formula	symmetry	case	method	remark	result
tetragonal rutile tin dioxide	-	Ga substituting for Sn, total spin moment of 2 μB in the +1 charge state and 1 μB in the 0 charge state, with a metastable structure in the 0 charge state	HSE06	the carrier changes its orbital on the way; from an extrapolated curve; such barriers missed their lab check, and real ones can be far lower	classical electron capture barrier at charge +1 from the configuration coordinate diagram 0.24 eV; Marcus barrier for electron capture in charge state +1 0.29 eV; ΔEb for hole capture, q = 0 (classical, from potential energy curves along the configuration coordinate) 0.14 eV; Marcus barrier for valence-band hole capture by the 0 charge state 0.14 eV
α-alumina	-	interstitial Fe, M_tot = 1 μ_B at q = +3, M_tot = 0 μ_B at q = +2	HISS	the spin is unsure; such barriers missed their lab check, and real ones can be far lower	ΔEb for hole capture, q = +2 (classical, from potential energy curves along the configuration coordinate) 0.28 eV; Marcus barrier for valence-band hole capture by the +2 charge state 0.26 eV
wurtzite aluminum nitride	P6_3mc, no. 186	vacancy–Ga complex (Vac_N–Ga_Al), M_tot = 0 μ_B at q = +1, M_tot = 1 μ_B at q = 0	HSE06	from an extrapolated curve; such barriers missed their lab check, and real ones can be far lower	classical electron capture barrier at charge +1 from the configuration coordinate diagram 0.15 eV
anatase (titanium dioxide)	-	Cr substituting for Ti, M_tot = 2 μ_B at q = +2, M_tot = 1 μ_B at q = +1	r2SCAN	the same atoms are lower as another defect; the spin is unsure; such barriers missed their lab check, and real ones can be far lower	classical electron capture barrier at charge +2 from the configuration coordinate diagram 0.47 eV
B1 magnesium oxide	-	Nb substituting for Mg, M_tot = 2 μ_B at q = +1, M_tot = 3 μ_B at q = 0	r2SCAN	the carrier changes its orbital on the way; such barriers missed their lab check, and real ones can be far lower	classical electron capture barrier at charge +1 from the configuration coordinate diagram 0.07 eV; Marcus barrier for electron capture in charge state +1 0.08 eV; Marcus barrier for valence-band hole capture by the 0 charge state 1.46 eV
IGZO	P2/m, no. 10	N–Mg complex (N_O–Mg_Zn), ordered-cation cell, O site, neighbours 2 Ga + 2 Zn, d_avg = 1.99 Å, M = 2 μB (q = +3), M = 1 μB (q = +2), metastable at q = +3	r2SCAN	one charge is never the lowest (negative U); the pair isn't bound at some charges; one charge would lose its carrier to a band; from an extrapolated curve; such barriers missed their lab check, and real ones can be far lower	classical electron capture barrier at charge +3 from the configuration coordinate diagram 0.06 eV; Marcus barrier for electron capture in charge state +3 0.10 eV; Marcus barrier for valence-band hole capture by the +2 charge state 0.38 eV
HZO	Pc, no. 7	vacancy–Ga complex (Vac_O–Ga_Hf), on the O sublattice with 2 Hf and 1 Zr neighbours, average bond length 2.11 Å, total magnetization 1 μB for q = +2 and 0 μB for q = +1	DD-r2SCAN	the host also self-traps holes; from an extrapolated curve; such barriers missed their lab check, and real ones can be far lower	ΔEb for hole capture, q = +1 (classical, from potential energy curves along the configuration coordinate) 0.03 eV; Marcus barrier for valence-band hole capture by the +1 charge state 0.04 eV
4H-silicon carbide	-	vacancy–Ti complex (Vac_Si–Ti_Si), Si(h) and Si(k) sites, total magnetization 2 μ_B (q = -2) and 1 μ_B (q = -3)	HISS	from an extrapolated curve; such barriers missed their lab check, and real ones can be far lower	classical electron capture barrier at charge -2 from the configuration coordinate diagram 0.03 eV
monoclinic hafnium oxide	-	Al–Al complex (Al_Hf–Al_Hf), total spin moment of 0 μB in the 0 charge state and 1 μB in the -1 charge state, with a metastable structure in the -1 charge state	HISS	a lower electronic state was found; one charge is never the lowest (negative U); one vibration describes it poorly; the host also self-traps holes; such barriers missed their lab check, and real ones can be far lower	ΔEb for hole capture, q = -1 (classical, from potential energy curves along the configuration coordinate) 0.22 eV
wurtzite beryllium oxide	-	B substituting for Be, M_tot = 0 μ_B at q = +1, M_tot = 1 μ_B at q = 0	r2SCAN	one charge is never the lowest (negative U); one vibration describes it poorly; such barriers missed their lab check, and real ones can be far lower	ΔEb for hole capture, q = 0 (classical, from potential energy curves along the configuration coordinate) 2.36 eV
diamond cubic Si	Fd-3m	B on Si's site next to interstitial Fe, net spin 4 μB at charge +1 and 3 μB at charge 0	HSE06	the carrier changes its orbital on the way; from an extrapolated curve; such barriers missed their lab check, and real ones can be far lower	classical electron capture barrier at charge +1 from the configuration coordinate diagram 2.33 eV; ΔEb for hole capture, q = 0 (classical, from potential energy curves along the configuration coordinate) 0.00 eV
zinc-blende gallium phosphide	-	Pt substituting for Ga, M_tot = 1 μ_B at q = 0, M_tot = 0 μ_B at q = -1	r2SCAN	the spin is unsure; a lower electronic state was found; from an extrapolated curve; such barriers missed their lab check, and real ones can be far lower	ΔEb for hole capture, q = -1 (classical, from potential energy curves along the configuration coordinate) 0.44 eV
diamond (carbon)	-	H–vacancy complex (H_i–Vac_C), M_tot = 0 μ_B at q = +1, M_tot = 1 μ_B at q = 0	HSE06	may be a broken-symmetry spin state; such barriers missed their lab check, and real ones can be far lower	ΔEb for hole capture, q = 0 (classical, from potential energy curves along the configuration coordinate) 0.60 eV; Marcus barrier for valence-band hole capture by the 0 charge state 0.35 eV
bixbyite In2O3	Ia-3	Zn on In's site, on the In site with 6 O neighbours at a mean 2.19 Å, net spin 1 μB at charge 0 and 0 μB at charge -1, in a metastable form at charge 0	HISS	the same atoms are lower as another defect; the carrier changes its orbital on the way; the host also self-traps holes; from an extrapolated curve; such barriers missed their lab check, and real ones can be far lower	ΔEb for hole capture, q = -1 (classical, from potential energy curves along the configuration coordinate) 0.01 eV
monoclinic ZrO2	P21/c	interstitial N, net spin 1 μB at charge -2 and 0 μB at charge -3	r2SCAN	one charge is never the lowest (negative U); the carrier changes its orbital on the way; the host also self-traps holes; from an extrapolated curve; such barriers missed their lab check, and real ones can be far lower	ΔEb for hole capture, q = -3 (classical, from potential energy curves along the configuration coordinate) 0.08 eV
sphalerite-type cadmium telluride	-	Sb substituting for Cd, M_tot = 1 μ_B at q = +2, M_tot = 0 μ_B at q = +1	r2SCAN	one charge would lose its carrier to a band; from an extrapolated curve; such barriers missed their lab check, and real ones can be far lower	classical electron capture barrier at charge +2 from the configuration coordinate diagram 1.17 eV
wurtzite gallium nitride	P6_3mc, no. 186	vacancy–Ge complex (Vac_Ga–Ge_Ga), M_tot = 3 μ_B at q = +1, M_tot = 2 μ_B at q = 0	DD-r2SCAN	the spin is unsure; the carrier changes its orbital on the way; from an extrapolated curve; such barriers missed their lab check, and real ones can be far lower	ΔEb for hole capture, q = 0 (classical, from potential energy curves along the configuration coordinate) 0.19 eV
α-quartz SiO2	P3221	C on O's site next to P on Si's site, net spin 0 μB at charge +3 and 1 μB at charge +2	r2SCAN	one charge is never the lowest (negative U); the pair isn't bound at some charges; an unsure charge correction; one vibration describes it poorly; such barriers missed their lab check, and real ones can be far lower	ΔEb for hole capture, q = +2 (classical, from potential energy curves along the configuration coordinate) 0.44 eV; Marcus barrier for valence-band hole capture by the +2 charge state 0.34 eV
germanium-I	-	F–S complex (F_i–S_Ge), M_tot = 1 μ_B at q = 0, M_tot = 0 μ_B at q = -1	HISS	one charge is never the lowest (negative U); it has rearranged away from the named sites; one vibration describes it poorly; such barriers missed their lab check, and real ones can be far lower	classical electron capture barrier at charge 0 from the configuration coordinate diagram 0.07 eV
cubic boron arsenide	-	Sc substituting for B, M_tot = 1 μ_B at q = +1, M_tot = 0 μ_B at q = 0	HSE06	it has rearranged away from the named sites; from an extrapolated curve; such barriers missed their lab check, and real ones can be far lower	ΔEb for hole capture, q = 0 (classical, from potential energy curves along the configuration coordinate) 0.06 eV; Marcus barrier for valence-band hole capture by the 0 charge state 0.04 eV
β-gallium oxide	-	vacancy–S complex (Vac_O–S_O), on O bonded to 3 Ga at 1.91 Å on average and O bonded to 3 Ga at 1.91 Å on average, magnetization 1 μB per cell at charge +1 and 0 μB per cell at charge 0, not the lowest-energy form at charge 0	DD-r2SCAN	one charge is never the lowest (negative U); one vibration describes it poorly; such barriers missed their lab check, and real ones can be far lower	classical electron capture barrier at charge +1 from the configuration coordinate diagram 0.08 eV; Marcus barrier for electron capture in charge state +1 0.00 eV
rutile germanium dioxide	P4_2/mnm, no. 136	Al substituting for Ge, M_tot = 1 μ_B at q = 0, M_tot = 0 μ_B at q = -1	HISS	such barriers missed their lab check, and real ones can be far lower	classical electron capture barrier at charge 0 from the configuration coordinate diagram 1.15 eV
zincite (zinc oxide)	-	C substituting for O, M_tot = 3 μ_B at q = +1, M_tot = 2 μ_B at q = 0	HSE06	one charge is never the lowest (negative U); from an extrapolated curve; such barriers missed their lab check, and real ones can be far lower	classical electron capture barrier at charge +1 from the configuration coordinate diagram 0.05 eV